Crystal & Space group & Functional & Result \\
\hline
orthorhombic Na3RhH6 & Pnma & r2SCAN & stiffness coefficient c44 20.7 GPa; stiffness coefficient c55 16.8 GPa; stiffness coefficient c66 12.5 GPa \\
hexagonal La3IrPt2Sn3 & P-62m & r2SCAN & stiffness coefficient c11 161 GPa; stiffness coefficient c12 59.9 GPa; stiffness coefficient c13 82.4 GPa; stiffness coefficient c33 181 GPa; stiffness coefficient c44 53.0 GPa \\
monoclinic Ba3Au3Zn & C2/m & r2SCAN & stiffness coefficient c44 14.4 GPa; stiffness coefficient c55 13.6 GPa; stiffness coefficient c66 12.5 GPa; stiffness coefficient c15 -2.9 GPa; stiffness coefficient c25 -1.9 GPa; stiffness coefficient c35 -5.0 GPa \\
triclinic C22H24Er2O16 & P-1 & r²SCAN+rVV10 & stiffness coefficient c24 4.8 GPa; stiffness coefficient c25 1.7 GPa; stiffness coefficient c26 6.3 GPa; stiffness coefficient c34 -6.3 GPa; stiffness coefficient c35 5.8 GPa; stiffness coefficient c36 -3.6 GPa \\
BaMgZnV2O8 & Iba2 & r2SCAN & stiffness coefficient c11 147 GPa; stiffness coefficient c12 64.3 GPa; stiffness coefficient c13 64.0 GPa; stiffness coefficient c22 147 GPa; stiffness coefficient c23 80.7 GPa; stiffness coefficient c33 148 GPa \\
triclinic ZnS2O7 (zinc pyrosulfate) & P-1 & r2SCAN & stiffness coefficient c24 -2.1 GPa; stiffness coefficient c25 -0.6 GPa; stiffness coefficient c26 -12.8 GPa; stiffness coefficient c34 -3.4 GPa; stiffness coefficient c35 -6.0 GPa; stiffness coefficient c36 -16.2 GPa \\
monoclinic Ag5F & Cm & r2SCAN & stiffness coefficient c44 13.4 GPa; stiffness coefficient c55 15.2 GPa; stiffness coefficient c66 19.6 GPa; stiffness coefficient c15 13.8 GPa; stiffness coefficient c25 0.2 GPa; stiffness coefficient c35 3.1 GPa \\
hexagonal Y3P2Te & P63/mmc & r²SCAN+rVV10 & stiffness coefficient c11 150 GPa; stiffness coefficient c12 46.9 GPa; stiffness coefficient c13 54.5 GPa; stiffness coefficient c33 146 GPa; stiffness coefficient c44 70.7 GPa \\
Sr2Mg3Ga2 & C2/m & r2SCAN & stiffness coefficient c11 63.8 GPa; stiffness coefficient c12 13.4 GPa; stiffness coefficient c13 21.1 GPa; stiffness coefficient c22 80.1 GPa; stiffness coefficient c23 21.3 GPa; stiffness coefficient c33 53.4 GPa \\
tetragonal Ti3Ni2Zn & P4/mmm & r2SCAN & stiffness coefficient c11 192 GPa; stiffness coefficient c12 131 GPa; stiffness coefficient c13 121 GPa; stiffness coefficient c33 167 GPa; stiffness coefficient c44 74.3 GPa; stiffness coefficient c66 69.5 GPa \\
Ta3S5 & P1 & r2SCAN & stiffness coefficient c24 14.1 GPa; stiffness coefficient c25 6.9 GPa; stiffness coefficient c26 -13.8 GPa; stiffness coefficient c34 8.0 GPa; stiffness coefficient c35 25.2 GPa; stiffness coefficient c36 -2.2 GPa \\
orthorhombic CaAgAl3 & Cmcm & r2SCAN & stiffness coefficient c44 38.0 GPa; stiffness coefficient c55 36.9 GPa; stiffness coefficient c66 41.7 GPa \\
CaLaAg4Si4 & P4/mmm & r2SCAN & stiffness coefficient c11 155 GPa; stiffness coefficient c12 46.4 GPa; stiffness coefficient c13 65.6 GPa; stiffness coefficient c33 156 GPa; stiffness coefficient c44 61.0 GPa; stiffness coefficient c66 43.8 GPa \\
monoclinic ordered In0.125Al0.875N & Cm & r2SCAN & stiffness coefficient c46 2.7 GPa \\
monoclinic AgGaTeSe & Cc & r²SCAN+rVV10 & stiffness coefficient c11 82.6 GPa; stiffness coefficient c12 35.2 GPa; stiffness coefficient c13 47.6 GPa; stiffness coefficient c22 83.1 GPa; stiffness coefficient c23 47.6 GPa; stiffness coefficient c33 64.2 GPa \\
tetragonal V3Mo2Rh & P4/mmm & r2SCAN & stiffness coefficient c11 398 GPa; stiffness coefficient c12 180 GPa; stiffness coefficient c13 143 GPa; stiffness coefficient c33 423 GPa; stiffness coefficient c44 44.6 GPa; stiffness coefficient c66 62.1 GPa \\
monoclinic GeSeS & P21/c & r²SCAN+rVV10 & stiffness coefficient c44 21.6 GPa; stiffness coefficient c55 5.1 GPa; stiffness coefficient c66 11.4 GPa; stiffness coefficient c15 3.8 GPa; stiffness coefficient c25 -4.0 GPa; stiffness coefficient c35 -5.9 GPa \\
Y6As5Se & C2/m & r2SCAN & stiffness coefficient c46 18.4 GPa \\
Zr7Pt3 & P63mc & r2SCAN & stiffness coefficient c11 163 GPa; stiffness coefficient c12 93.0 GPa; stiffness coefficient c13 92.1 GPa; stiffness coefficient c33 148 GPa; stiffness coefficient c44 36.7 GPa \\
monoclinic Pd5Pt5Al2 & C2/m & r2SCAN & stiffness coefficient c44 98.6 GPa; stiffness coefficient c55 81.0 GPa; stiffness coefficient c66 89.1 GPa; stiffness coefficient c15 -7.5 GPa; stiffness coefficient c25 0.5 GPa; stiffness coefficient c35 8.9 GPa \\
SmZn3 & Pnma & r2SCAN & stiffness coefficient c44 38.4 GPa; stiffness coefficient c55 41.1 GPa; stiffness coefficient c66 52.8 GPa \\
tetragonal Ag2CuSiSe4 & I-4 & r2SCAN & stiffness coefficient c16 -1.6 GPa \\
monoclinic Y4NiSeS2 & P2/m & r2SCAN & stiffness coefficient c11 133 GPa; stiffness coefficient c12 47.1 GPa; stiffness coefficient c13 54.2 GPa; stiffness coefficient c22 145 GPa; stiffness coefficient c23 57.1 GPa; stiffness coefficient c33 126 GPa \\
orthorhombic Sc2NiSn6 & Cmmm & r2SCAN & stiffness coefficient c44 39.3 GPa; stiffness coefficient c55 56.9 GPa; stiffness coefficient c66 44.2 GPa \\
ErCo(CN)6 & P63/mmc & r2SCAN & stiffness coefficient c11 64.6 GPa; stiffness coefficient c12 49.6 GPa; stiffness coefficient c13 57.6 GPa; stiffness coefficient c33 82.3 GPa; stiffness coefficient c44 43.4 GPa \\
trigonal LaAlIrO6 & P-31c & r2SCAN & stiffness coefficient c11 263 GPa; stiffness coefficient c12 128 GPa; stiffness coefficient c13 104 GPa; stiffness coefficient c33 194 GPa; stiffness coefficient c44 57.0 GPa; stiffness coefficient c15 25.3 GPa \\
tetragonal HfPd2Bi & P4/mmm & r2SCAN & stiffness coefficient c11 177 GPa; stiffness coefficient c12 119 GPa; stiffness coefficient c13 102 GPa; stiffness coefficient c33 120 GPa; stiffness coefficient c44 38.8 GPa; stiffness coefficient c66 48.6 GPa \\
orthorhombic Sr2Au3 & Immm & r2SCAN & stiffness coefficient c11 81.6 GPa; stiffness coefficient c12 48.4 GPa; stiffness coefficient c13 41.2 GPa; stiffness coefficient c22 70.3 GPa; stiffness coefficient c23 41.6 GPa; stiffness coefficient c33 85.2 GPa \\
hexagonal Y2CuGa2Ge & P-6m2 & r2SCAN & stiffness coefficient c11 195 GPa; stiffness coefficient c12 60.2 GPa; stiffness coefficient c13 48.4 GPa; stiffness coefficient c33 113 GPa; stiffness coefficient c44 54.3 GPa \\
cubic La5Mg24 & I-43m & r2SCAN & stiffness coefficient c11 63.2 GPa; stiffness coefficient c12 20.8 GPa; stiffness coefficient c44 12.5 GPa \\
Sc3ZrGe2C2 & P3m1 & r2SCAN & stiffness coefficient c11 230 GPa; stiffness coefficient c12 66.6 GPa; stiffness coefficient c13 61.6 GPa; stiffness coefficient c33 240 GPa; stiffness coefficient c44 81.4 GPa; stiffness coefficient c14 -4.5 GPa \\
La2Pd4ZnGa3 & P-4m2 & r2SCAN & stiffness coefficient c11 130 GPa; stiffness coefficient c12 82.0 GPa; stiffness coefficient c13 99.9 GPa; stiffness coefficient c33 125 GPa; stiffness coefficient c44 24.8 GPa; stiffness coefficient c66 -0.6 GPa \\